When CuGa2AsS2 [I-4m2] is calculated with Boltzmann equation in the hybrid HSE06, the wave-like tunneling fraction of κ_L at 300 K from the Boltzmann transport equation with HSE06 is 1.23 %, the highest-to-lowest directional ratio of lattice thermal conductivity κ_l at 300 K obtained by solving the BTE with HSE06 is 1.52, the lowest directional lattice thermal conductivity at 300 K from the Boltzmann transport equation with HSE06 is 7.15 W/m-K, the HSE06 mean relative line width of the phonon modes at 300 K from the Peierls-Boltzmann equation is 1.92 % and the orientation-averaged phonon thermal conductivity at 300 K calculated with the HSE06 hybrid functional is 9.64 W/m-K. When silver zinc indium telluride (AgZn2InTe4) [I-42m] is calculated with Boltzmann equation in the hybrid HSE06, the wave-like tunneling fraction of κ_L at 300 K from the Boltzmann transport equation with HSE06 is 1.90 %, the highest-to-lowest directional ratio of lattice thermal conductivity κ_l at 300 K obtained by solving the BTE with HSE06 is 1.02, the lowest directional lattice thermal conductivity at 300 K from the Boltzmann transport equation with HSE06 is 4.23 W/m-K, the HSE06 mean relative line width of the phonon modes at 300 K from the Peierls-Boltzmann equation is 1.50 %, the average κ_L at 300 K (HSE06, BTE) is 4.28 W/m-K and the directionally averaged HSE06 κ_L at 300 K with 20 nm grains is 1.14 W/m-K. When CaNiAs2O7 [P2_1/c] is calculated with Boltzmann equation in the hybrid HSE06, the wave-like tunneling fraction of κ_L at 300 K from the Boltzmann transport equation with HSE06 is 27.00 % and the mean phonon Γ/ω (HSE06, 300 K) is 2.6 %. When rubidium silver hafnium telluride (RbAgHfTe3) [P2_1/m] is calculated with Boltzmann equation in the hybrid HSE06, the wave-like tunneling fraction of κ_L at 300 K from the Boltzmann transport equation with HSE06 is 11.71 %, the highest-to-lowest directional ratio of lattice thermal conductivity κ_l at 300 K obtained by solving the BTE with HSE06 is 4.09, the lowest directional lattice thermal conductivity at 300 K from the Boltzmann transport equation with HSE06 is 0.32 W/m-K, the HSE06 mean relative line width of the phonon modes at 300 K from the Peierls-Boltzmann equation is 4.22 % and the orientation-averaged phonon thermal conductivity at 300 K calculated with the HSE06 hybrid functional is 0.90 W/m-K. We ran Boltzmann equation in the hybrid HSE06 on Zn4OS3 [P-43m] and found that its wave-like tunneling fraction of κ_L at 300 K from the Boltzmann transport equation with HSE06 is 1.67 %, its highest-to-lowest directional ratio of lattice thermal conductivity κ_l at 300 K obtained by solving the BTE with HSE06 is 1.00, its lowest directional lattice thermal conductivity at 300 K from the Boltzmann transport equation with HSE06 is 21.12 W/m-K, its HSE06 mean relative line width of the phonon modes at 300 K from the Peierls-Boltzmann equation is 2.39 %, its average κ_L at 300 K (HSE06, BTE) is 21.12 W/m-K and its directionally averaged HSE06 κ_L at 300 K with 20 nm grains is 3.25 W/m-K. We ran Boltzmann equation in the hybrid HSE06 on BaTe3 [P-421m] and found that its wave-like tunneling fraction of κ_L at 300 K from the Boltzmann transport equation with HSE06 is 13.42 %, its κ_lat anisotropy (most conductive over least conductive direction) at T = 300 K in HSE06 is 1.12, its smallest eigenvalue of the HSE06 κ_l tensor at 300 K is 0.59 W/m-K, its mean phonon Γ/ω (HSE06, 300 K) is 3.7 % and its average κ_L at 300 K (HSE06, BTE) is 0.61 W/m-K. When SrMo2O2(P2O7)2 [P2_1/c] is calculated with Boltzmann equation in the hybrid HSE06, the wave-like tunneling fraction of κ_L at 300 K from the Boltzmann transport equation with HSE06 is 19.78 % and the HSE06 mean relative line width of the phonon modes at 300 K from the Peierls-Boltzmann equation is 1.98 %. When Mg4Sb2O9 [P-3c1] is calculated with Boltzmann equation in the hybrid HSE06, the wave-like tunneling fraction of κ_L at 300 K from the Boltzmann transport equation with HSE06 is 4.88 %, the highest-to-lowest directional ratio of lattice thermal conductivity κ_l at 300 K obtained by solving the BTE with HSE06 is 1.06, the lowest directional lattice thermal conductivity at 300 K from the Boltzmann transport equation with HSE06 is 9.76 W/m-K, the mean phonon Γ/ω (HSE06, 300 K) is 1.2 % and the orientation-averaged phonon thermal conductivity at 300 K calculated with the HSE06 hybrid functional is 9.95 W/m-K. We ran Boltzmann equation in the hybrid HSE06 on In2AlAs3 [I-4m2] and found that its wave-like tunneling fraction of κ_L at 300 K from the Boltzmann transport equation with HSE06 is 0.40 %, its highest-to-lowest directional ratio of lattice thermal conductivity κ_l at 300 K obtained by solving the BTE with HSE06 is 1.54, its lowest directional lattice thermal conductivity at 300 K from the Boltzmann transport equation with HSE06 is 14.67 W/m-K, its HSE06 mean relative line width of the phonon modes at 300 K from the Peierls-Boltzmann equation is 0.60 % and its orientation-averaged phonon thermal conductivity at 300 K calculated with the HSE06 hybrid functional is 20.0 W/m-K. When CdGa4Sb4Se [R3m] is calculated with Boltzmann equation in the hybrid HSE06, the wave-like tunneling fraction of κ_L at 300 K from the Boltzmann transport equation with HSE06 is 0.75 %, the highest-to-lowest directional ratio of lattice thermal conductivity κ_l at 300 K obtained by solving the BTE with HSE06 is 1.63, the lowest directional lattice thermal conductivity at 300 K from the Boltzmann transport equation with HSE06 is 8.08 W/m-K, the HSE06 mean relative line width of the phonon modes at 300 K from the Peierls-Boltzmann equation is 0.81 %, the average κ_L at 300 K (HSE06, BTE) is 11.48 W/m-K and the directionally averaged HSE06 κ_L at 300 K with 20 nm grains is 2.5 W/m-K. We ran Boltzmann equation in the hybrid HSE06 on MgGa2GeN4 [I-42m] and found that its wave-like tunneling fraction of κ_L at 300 K from the Boltzmann transport equation with HSE06 is 0.15 %, its highest-to-lowest directional ratio of lattice thermal conductivity κ_l at 300 K obtained by solving the BTE with HSE06 is 1.01, its smallest eigenvalue of the HSE06 κ_l tensor at 300 K is 90.87 W/m-K, its HSE06 mean relative line width of the phonon modes at 300 K from the Peierls-Boltzmann equation is 0.41 % and its average κ_L at 300 K (HSE06, BTE) is 91.23 W/m-K. When silver sesquioxide (Ag2O3) [Fdd2] is calculated with Boltzmann equation in the hybrid HSE06, the wave-like tunneling fraction of κ_L at 300 K from the Boltzmann transport equation with HSE06 is 1.47 %, the highest-to-lowest directional ratio of lattice thermal conductivity κ_l at 300 K obtained by solving the BTE with HSE06 is 2.58, the lowest directional lattice thermal conductivity at 300 K from the Boltzmann transport equation with HSE06 is 16.50 W/m-K, the HSE06 mean relative line width of the phonon modes at 300 K from the Peierls-Boltzmann equation is 0.47 % and the orientation-averaged phonon thermal conductivity at 300 K calculated with the HSE06 hybrid functional is 30.2 W/m-K.